hexagonal Y6Cu6TeSe2 (P-62m, hexagonal) by DFT (PBEsol) → density of states within about 0.4 eV of the Fermi level 0.641 states/eV per atom, energy of mixing from Y2Cu2Te and Y2Cu2Se in the P-6m2 structure 5.666 meV/atom